Within PBE, a neutral vacant boron site in τ-B₆Co₂₃ (periodic cell with 29 atoms) is found to have a density of electronic states g(E) within roughly 0.4 eV on either side of the Fermi level of 1.119 states/eV per atom, a spin polarization near EF of -63.49 % and a largest on-site spin moment of 1.974 μ_B.